Simulation summary

Calculations on tetragonal RuCo8 in I4/mmm (with the lattice vectors of RuIr8) with DFT-r2SCAN yield a mean distance to the nearest neighbour of 2.682 Å and a mean distance from the Co site to its 12 nearest neighbours of 2.716 Å.
Calculations on C40 tantalum disilicide in P6_422 ([11-20] axis strained by +2%, remaining dimensions unchanged) with DFT-r2SCAN yield a mean distance to the nearest neighbour of 2.573 Å, a shortest distance from Ta to its first shell of neighbours of 2.609 Å and a longest distance from Ta to its first shell of neighbours of 2.878 Å.
With DFT-r2SCAN, we obtain for orthorhombic Ta3FePt in Cmme (with the lattice vectors of Ta3FeNi) a mean distance to the nearest neighbour of 2.602 Å and a mean distance from the Pt site to its 9 nearest neighbours of 2.714 Å.
Calculations on Nb5Mn in P4/mmm (+2% uniaxial strain along [100], other dimensions held) with DFT-r2SCAN yield a mean distance to the nearest neighbour of 2.779 Å, a shortest distance from Mn to its first shell of neighbours of 2.725 Å and a longest distance from Mn to its first shell of neighbours of 2.725 Å.
With DFT-r2SCAN, we obtain for Ti3Nb3CN5 in P3m1 (on the lattice of Ti3Cr3CN5) a mean distance to the nearest neighbour of 2.099 Å and a mean distance from the Nb site to its 6 nearest neighbours of 2.143 Å.
Calculations on tetragonal Rb2TeO2F4 in I4/m ([100] axis strained by -2.25%, remaining dimensions unchanged) with DFT-HSE06 yield a mean distance to the nearest neighbour of 2.121 Å, a shortest distance from Te to its first shell of neighbours of 1.801 Å and a longest distance from Te to its first shell of neighbours of 1.932 Å.
Calculations on tetragonal barium titanium selenide in I4/mcm (with the lattice vectors of BaZrSe3) with DFT-r2SCAN yield a mean distance to the nearest neighbour of 2.789 Å and a mean distance from the Ti site to its 6 nearest neighbours of 2.641 Å.
With DFT-r2SCAN, we obtain for tetragonal BaZnCd6 in P4/mmm (+2% equibiaxial strain in (110), other strain components zero) a mean distance to the nearest neighbour of 2.948 Å, a shortest distance from Zn to its first shell of neighbours of 2.818 Å and a longest distance from Zn to its first shell of neighbours of 2.818 Å.
Calculations on triclinic BaAg2SnSe3Te in P1 (-3% equibiaxial strain in (001), other strain components zero) with DFT-r2SCAN yield a mean distance to the nearest neighbour of 2.657 Å, a shortest distance from Te to its first shell of neighbours of 2.665 Å and a longest distance from Te to its first shell of neighbours of 3.078 Å.
Calculations on tetragonal cadmium selenide in P4_2/mnm (+4.5% equibiaxial strain in (100), other strain components zero) with DFT-HSE06 yield a mean distance to the nearest neighbour of 2.731 Å, a shortest distance from Cd to its first shell of neighbours of 2.731 Å and a longest distance from Cd to its first shell of neighbours of 2.787 Å.
With DFT-HSE06, we obtain for scheelite-type hafnium germanate (+2.25% shear deformation between [110] and [001]) (remark: doubtful: two programs disagree under PBEsol) a mean distance to the nearest neighbour of 1.824 Å and a shortest distance from O to its first shell of neighbours of 1.766 Å.
Calculations on rhombohedral Ta4MoS10 in R3m (with the lattice vectors of Ta4MoSe10) with r²SCAN+rVV10 yield a mean distance to the nearest neighbour of 2.493 Å and a mean distance from the S site to its 3 nearest neighbours of 2.494 Å.
Calculations on rhombohedral Zr3TaC2N2 in R-3m (+2% equibiaxial strain in (0001), other strain components zero) with DFT-r2SCAN yield a mean distance to the nearest neighbour of 2.306 Å, a shortest distance from Zr to its first shell of neighbours of 2.313 Å and a longest distance from Zr to its first shell of neighbours of 2.373 Å.
With DFT-HSE06, we obtain for rhombohedral Mg2PbHg4Te7 in R3m (with the lattice vectors of Mg2CdHg4Te7) a mean distance to the nearest neighbour of 2.804 Å and a mean distance from the Pb site to its 4 nearest neighbours of 3.087 Å.
With DFT-r2SCAN, we obtain for hexagonal Ti3Sn ([0001] axis strained by +1.5%, remaining dimensions unchanged) a mean distance to the nearest neighbour of 2.923 Å, a shortest distance from Ti to its first shell of neighbours of 2.915 Å and a longest distance from Ti to its first shell of neighbours of 2.976 Å.
Calculations on monoclinic Co6HfZr2Si6 in C2/m (+3.6% shear deformation between [010] and [001]) with DFT-r2SCAN yield a mean distance to the nearest neighbour of 2.341 Å, a shortest distance from Si to its first shell of neighbours of 2.215 Å and a longest distance from Si to its first shell of neighbours of 2.352 Å.
With rev-vdW-DF2, we obtain for Hf2VS2Se4 in Cm (on the lattice of Hf2TaS2Se4) a mean distance to the nearest neighbour of 2.540 Å and a mean distance from the V site to its 6 nearest neighbours of 2.491 Å.
With DFT-r2SCAN, we obtain for tetragonal LuCu2O4 in I4_1/a ([001] axis strained by +2%, remaining dimensions unchanged) a mean distance to the nearest neighbour of 1.943 Å, a shortest distance from O to its first shell of neighbours of 1.880 Å and a longest distance from O to its first shell of neighbours of 1.919 Å.
Calculations on rhombohedral Na2PdBr6 in R-3 (with the lattice vectors of Na2PdCl6) with rev-vdW-DF2 yield a mean distance to the nearest neighbour of 2.549 Å and a mean distance from the Br site to its first shell of neighbours of 2.482 Å.
With DFT-r2SCAN, we obtain for monoclinic Y2Mn2Ga2B in C2/m (+1% equibiaxial strain in (100), other strain components zero) a mean distance to the nearest neighbour of 2.299 Å, a shortest distance from Ga to its first shell of neighbours of 2.457 Å and a longest distance from Ga to its first shell of neighbours of 2.604 Å.
Calculations on monoclinic In3Ga4P6As in Cm (-2.25% equibiaxial strain in (100), other strain components zero) with DFT-r2SCAN yield a mean distance to the nearest neighbour of 2.372 Å, a shortest distance from P to its first shell of neighbours of 2.313 Å and a longest distance from P to its first shell of neighbours of 2.519 Å.
Calculations on rhombohedral ZnAsP in R3m (with the lattice vectors of HgAsP) with DFT-PBEsol yield a mean distance to the nearest neighbour of 2.547 Å and a mean distance from the Zn site to its 12 nearest neighbours of 3.410 Å.
Calculations on orthorhombic Mg2RhIn in Cmcm (+1.2% shear deformation between [001] and [010]) with DFT-r2SCAN yield a mean distance to the nearest neighbour of 2.816 Å, a shortest distance from Mg to its first shell of neighbours of 2.780 Å and a longest distance from Mg to its first shell of neighbours of 3.066 Å.
With DFT-r2SCAN, we obtain for Mo2C in Pbcn (+1.5% biaxial strain in the (100) plane, other dimensions held) a mean distance to the nearest neighbour of 2.109 Å, a shortest distance from C to its first shell of neighbours of 2.109 Å and a longest distance from C to its first shell of neighbours of 2.153 Å.